Computed values

TiN [Fm-3m], S at a vacancy trap on the Ti sublattice, S in 2-fold N coordination
functional: r2SCAN
shortest S-N interatomic distance: 1.68 Å
S offset from the closest perfect-lattice Ti position (a vacancy): 0.95 Å